We ran optB88-vdW on TaIr3 (Pm-3m) (on the lattice of FeIr3) and found that its density of electronic states g(E) within roughly 0.2 eV on either side of the Fermi level is 0.333 states/eV per atom, its average Fermi velocity is 6.597 10⁵ m/s, its Hill-averaged shear modulus GH is 259.8 GPa, its Hill-averaged Young's modulus is 656.2 GPa, its C11 is 712.4 GPa and its C12 is 335.7 GPa.

When CaZnO2 (R-3m) is calculated with PBEsol, the bulk modulus B is 144 GPa.

We ran rev-vdW-DF2 on a two-dimensional (2D) nanosheet of GeSb2Se4 (+1.6% biaxial strain in its plane) and found that its strain energy is 3.379 meV/atom and its mean normal membrane stress (tension positive) is 1.681 N/m.

When GaAlBN3 (P3m1) (at 3 GPa) is calculated with r²SCAN, the unit cell dimension a is 2.955 Å, the cell parameter along the c axis is 7.264 Å, the ρ is 4.522 g/cm3, the average nearest-neighbor distance ⟨dNN⟩ is 1.726 Å, the shortest B–X distance (X in the first shell) is 1.509 Å and the longest B bond length in the first coordination shell is 1.509 Å.

We ran r²SCAN on Sn4S3Se5 (P3m1) (on the lattice of Mo4S3Se5) and found that its density of electronic states g(E) within roughly 0.4 eV on either side of the Fermi level is 0.557 states/eV per atom.

We ran PBEsol on CoTa2 (Fm-3m) (on the lattice of CoCu2) and found that its average nearest-neighbor distance ⟨dNN⟩ is 2.353 Å and its mean distance d_avg of the 4 nearest atoms from the Ta site is 2.353 Å.

When SiGe (P6_3/mmc) is calculated with GFN1-xTB (tight binding), the atomic volume is 18.6 Å^3/atom.

When TaNb2C3 (Immm) (-1.2% biaxial strain in the (100) plane) is calculated with PW91, the density of electronic states g(E) within roughly 0.2 eV on either side of the Fermi level is 0.333 states/eV per atom.

We ran PBEsol on Sn2Pb3Si3 (P3m1) and found that its atomic volume is 27.7 Å^3/atom.

When MnCu2 (Pnma) (+4.5% uniaxial strain along [100]) is calculated with PBE, the longest Mn bond length in the first coordination shell is 2.739 Å and the mean strain normal to the load axis is -1.607 %.

We ran r²SCAN on MoSeTe (Pmmn) (remark: doubtful: it includes the strain energy of another functional's geometry) and found that its ΔEf is -0.51 eV atom⁻¹.

When Co (Fm-3m) is calculated with PBE, the unit cell dimension a is 3.515 Å, the ρ is 9.012 g/cm3 and the average nearest-neighbor distance ⟨dNN⟩ is 2.486 Å. Measurements on Co (Fm-3m) find a = 3.554 Å (fcc, X-ray diffraction) and a density of 8.8 g/cm³ (fcc, 298 K).

When ZnAl2CGe (P3m1) (at 8 GPa) is calculated with PBE, the density of electronic states g(E) within roughly 0.2 eV on either side of the Fermi level is 0.368 states/eV per atom.

We ran HSE06@PBE on GeSi5N8 (Pm) (-3% uniaxial strain along [010]) and found that its calculated lowest direct band-gap energy E_dir is 5.666 eV.

We ran r²SCAN on In3GaTe4 (I422) (+1.5% biaxial strain in the (110) plane) and found that its atomic volume is 32.9 Å^3/atom.

We ran WC on pyrochlore Gd2Mo2O7 and found that its density of electronic states g(E) within roughly 0.4 eV on either side of the Fermi level is 0.505 states/eV per atom, its spin polarisation near the Fermi level is 13.21 % and its largest local magnetic moment (spin contribution) is 6.917 μ_B. In the lab, it shows an ordered moment of 5.7 μB (pyrochlore, for Gd, saturation value, neutron diffraction).

We ran optB88-vdW on Ge2Sc2Te5 (P3m1) (remark: doubtful: it includes the strain energy of another functional's geometry) and found that its ΔEf is -0.72 eV atom⁻¹.

We ran PET-OMAD-S (machine-learned potential) on Hf4C3N (Cmmm) (-1.5% uniaxial strain along [100]) and found that its atomic volume is 11.9 Å^3/atom.

We ran PBEsol on TaCoAl2 (Fmmm) (+0.8% uniaxial strain along [010]) and found that its unit cell dimension a is 5.344 Å, its unit-cell edge length b is 5.411 Å, its cell parameter along the c axis is 7.967 Å, its ρ is 8.472 g/cm3, its average nearest-neighbor distance ⟨dNN⟩ is 2.672 Å and its shortest Al–X distance (X in the first shell) is 2.672 Å.

We ran PBEsol on CuAu-ordered AgInSe2 (P-4m2) (-1.5% biaxial strain in the (110) plane) and found that its unit cell dimension a is 4.225 Å, its cell parameter along the c axis is 6.058 Å, its ρ is 5.850 g/cm3, its average nearest-neighbor distance ⟨dNN⟩ is 2.593 Å, its shortest Se–X distance (X in the first shell) is 2.587 Å and its longest Se bond length in the first coordination shell is 2.611 Å. In experiments on unstrained AgInSe2 (chalcopyrite, I-42d), the density is 5.81 g/cm³ (X-ray).

When AuInO3 (C2/c) (-1% biaxial strain in the (010) plane) is calculated with PBE, the calculated lowest direct band-gap energy E_dir is 1.369 eV.

We ran PBE+U on CsNa7Co2O6 (C2/m) and found that its net spin moment is 0.00 Bohr magnetons per atom.

When Al8P3As5 (R3m) is calculated with PBEsol, the harmonic mean of the directional hole effective masses is 0.346 m0.

When Y2InGaS6 (P-6m2) is calculated with r²SCAN, the ΔEf is -1.49 eV atom⁻¹.